First-principles data

CsLaSe2 in P-3m1 was studied in HSE06, where its calculated minimum direct energy gap equals 3.353 eV.
ordered Mg2In0.5Ga0.5BiN4 in Pm was studied in DD-RSH-CAM, where its calculated minimum direct energy gap equals 1.690 eV.
Within B1WC, Si2N2O in Cmc2_1 (+4.5% (001) biaxial strain) is found to have a calculated minimum direct energy gap of 5.847 eV.
Within HSE12s, B2AsSb in R3m (uniaxial strain ∥ [1-100]: -1.5%) is found to have a calculated minimum direct energy gap of 2.131 eV.
Within sX-LDA, YSi2NbO8 in I-4m2 (at the lattice parameters of LaSi2NbO8) is found to have a calculated minimum direct energy gap of 3.762 eV.
SrC2N2Se2 in C2/c was studied in evGW0@r2SCAN, where its calculated minimum direct energy gap equals 6.118 eV.
AgIrS2 in R3m (on the lattice of KIrS2) was studied in HISS, where its calculated minimum direct energy gap equals 1.901 eV.
Within r2SCAN+D3(BJ), AlSbSe3 in C2/m (on the lattice of AlAsSe3) is found to have a calculated minimum direct energy gap of 1.328 eV.